Computed values

freestanding Hf0.5Zr0.5O2 membrane with (001) faces and 6 cation layers, derived from the polar oIII polymorph (Pca2_1), P along c, Hf/Zr alternating planes, 1×2, +P face capped with 2 OH⁻ and −P face with 2 H⁺, 2×Nd_Hf and 1×V_O per 53 Å² cell, dopants in the centre layers by r2SCAN+rVV10 (remark: not checked against measurements; the doped film is only metastable) => mean bond-vector displacement upon doping in cation plane 1, counted from the positive polarization face 0.04 Å, mean bond-vector displacement upon doping in cation plane 2, counted from the positive polarization face 0.06 Å, mean bond-vector displacement upon doping in cation plane 3, counted from the positive polarization face 0.20 Å, mean bond-vector displacement upon doping in cation plane 4, counted from the positive polarization face 0.42 Å, mean bond-vector displacement upon doping in cation plane 5, counted from the positive polarization face 0.52 Å, mean bond-vector displacement upon doping in cation plane 6, counted from the positive polarization face 0.49 Å
4H-carborundum, N substituting for C next to a vacancy on the C sublattice, hexagonal and quasi-cubic C sites, net spin 0 μB at charge +3 and 1 μB at charge +2, metastable configuration at charge +2 by HSE06 + one-dimensional multiphonon theory (remark: the pair isn't bound at some charges; the repulsion is overstated; such values missed their lab check badly, and real capture can be far faster) => direct nonradiative multiphonon hole capture cross section at T = 300 K, initial charge state +2 4.2e-21 cm², direct nonradiative multiphonon hole capture cross section at T = 150 K, initial charge state +2 9.4e-23 cm², direct nonradiative multiphonon hole capture cross section at T = 450 K, initial charge state +2 3.1e-20 cm², direct multiphonon rate coefficient for hole capture at T = 300 K into the defect with initial charge q = +2 3.8e-14 cm³/s, E_a of the hole-capture cross-section σ_p(T) around 300 K (initial charge state q = +2) 0.13 eV
F2 adsorbed on Si(111) with monolayer CH3 termination of the top Si atoms, coverage 0.87 per nm², reacted: split into CH3F (with CH3 from the surface, unbound) and F (on Si), 1 F-F bond opened by r2SCAN+rVV10 => ΔE_c,nl on adsorption (nonlocal dispersion term) -0.01 eV
c-indium sesquioxide, Tc substituting for In, In site with O coordination number 6 and average bond distance 2.19 Å, supercell moment 1 μB for charge +3, 2 μB for charge +2 by HSE06 => (2+/3+) triple donor level above the valence band 0.81 eV, (2+/3+) triple donor level below the conduction band 1.80 eV
GaP (space group F-43m) doped with C to 1.5×10²¹ cm⁻³ (6.25% substitution of P), regularly spaced neutral dopants, constrained to the pristine r2SCAN cell, no SO coupling by LAK on r2SCAN geometries (remark: not checked against measurements) => number of free holes per dopant atom 1
Ge_2O≡Ge dangling bond near the Ge(001)/SiO2 interface, 0.6 Å into the Ge from interface 1, total charge 0, reaction: Ge• + HCl → Ge-Cl + H by LC-ωPBE + transition-state theory with a kT/h prefactor (remark: one path at one site in one model; a route with other bond changes is lower; the released atom ends up bonded, not free; an end point may not be fully relaxed; may include a change elsewhere in the stack; more than one step, with one saddle converged; not checked against measurements) => zero-point-corrected log10 of the reverse reaction rate in s⁻¹ at 125 °C -1.5, zero-point-corrected log10 of the reverse reaction rate in s⁻¹ at 400 °C 4.6
aqueous-phase scission of the indium–nitrogen bond in In(OH)2(H2O)-NHIn(OH)2(H2O) (a molecular model for InN) by HCl, 3 more waters included explicitly, 1 mol dm⁻³ etchant with its components already associated, metal first takes up the new ligand by ωB97M-V/C-PCM//B3LYP-D4 (remark: this method missed its lab check; the change with temperature is unreliable; the metal has fewer neighbors than in many solids, so may react far more easily than its film; the metal may hold too few waters; ωB97M-V's barriers on metals are below measured ones; forms with a further bridge, which can be much lower, were left out) => log10 of the per-bond transition state theory rate in s⁻¹ at 80 °C with 1 M preformed etchant complex 3.4
gas-phase dissociation Ge(OH)(Me-amd) → Ge(Me-amd) + OH, Me-amd: N,N'-dimethylacetamidinato by CCSD(T)//ωB97X-D3(BJ) (remark: not checked against measurements) => D_0 4.18 eV
V-substituted β-Ga2O3 (C2/m, V on Ga sites, V/(V+Ga) = 8.33 at.%, 3.2×10²¹ cm⁻³), ordered neutral dopants, site CN = 6 (O neighbors), undoped-host lattice (r2SCAN), w/o SOC by LAK on r2SCAN geometries (remark: not checked against measurements) => band center of the lowest majority-spin V d-derived CB state above the valence-band maximum 3.63 eV, bottom of the lowest V d level in the majority-spin channel of the conduction band, relative to the valence band maximum 3.57 eV, majority-spin lowest V d band top in the conduction band, referenced to the valence band maximum 3.72 eV, occupied fraction of the lowest V d-derived majority-spin level inside the conduction band 0.0 %, V-projected weight of the lowest spin-majority V d state in the conduction band 88 %
Ni(CH2CHCH2)Cp adsorbed on Ni/Si-terminated NiSi(111) precovered with 2.6 Si per nm², 1.16 nm² surface supercell by rev-vdW-DF2 => net Bader charge of the adsorbate -1.23 e, work-function difference between the surface with and without the adsorbate -0.81 eV
fluorinated α-Al2O3(0001), θ(F) = 10.2 nm⁻², reaction Al(OH)2* + F* + H2O(g) → Al(OH)3* + HF(g) at a top Al atom (originally bonded to 3 F and 3 O), surface: rebuilt, cell area: 1.37 nm² by RPBE//r2SCAN+rVV10 (remark: not checked against measurements; a state may be metastable; the surface has many rebuilt forms, and lower ones may exist) => ligand uptake energy (negative = exothermic) 0.15 eV
adsorbed I atom on the Si-terminated Mo3Si(110) surface precovered with 3.7 PF3/nm², 1.35 nm² surface supercell by r2SCAN+rVV10//rev-vdW-DF2 (remark: the same calculation in rev-vdW-DF2 missed its lab check on clean surfaces) => adsorption energy ΔE_ads (exothermic negative) -2.39 eV, adsorption energy difference from the bare surface (positive if weaker) 0.17 eV